DFT results

| crystal | symmetry | method | result |
|---|---|---|---|
| PaCe₂Li₃Se₆ | C2/m | DFT-r2SCAN | 5d orbital population per Ce atom (occupied states) 1.8; 4f orbital population per Ce atom (occupied states) 1.3; centroid of the occupied Ce 4f PDOS (EF = 0) -0.85 eV; 6d orbital population per Pa atom (occupied states) 2.3; 5f orbital population per Pa atom (occupied states) 1.9; centroid of the occupied Pa 5f PDOS (EF = 0) -1.13 eV |
| Co2Pd6Cu | P-6m2 | r²SCAN+SOC | magnetocrystalline anisotropy constant 1.94 MJ/m³; magnetic anisotropy ΔE 0.77 meV per magnetic atom |
| 312 MAX phase SnZr₃C₂ | - | DFT-r2SCAN | DOS at EF 0.28 per eV per atom |
| FeCaSi₂O₆ | C2/c | r²SCAN+U | VB1–VB2 splitting in the spin channel of the VBM 0.14 eV |
| Zn₃RuSc₆ | P2₁/m | DFT-r2SCAN | resistivity–mean free path product along the worst axis 89.9 ×10⁻¹⁶ Ω m² |
| SrRh6SiSb3 | P-6m2 | DFT-r2SCAN | Re εr at 633 nm wavelength 3.7; imaginary part of the relative permittivity at 633 nm 20 |
| double perovskite NbGaCa₂O₆ | - | DFT-r2SCAN | mean net atomic charge of Ca from Bader analysis 1.61 e; mean net atomic charge of Ga from Bader analysis 2.03 e; mean net atomic charge of Nb from Bader analysis 2.84 e; mean net atomic charge of O from Bader analysis -1.35 e |
| Ga₄InPd₃Ba₂ | P4̄m2 | DFT-r2SCAN | elastic constant C11 93.0 GPa; elastic constant C12 47.0 GPa; elastic constant C13 63.7 GPa; elastic constant C33 87.0 GPa; elastic constant C44 28.7 GPa; elastic constant C66 2.5 GPa |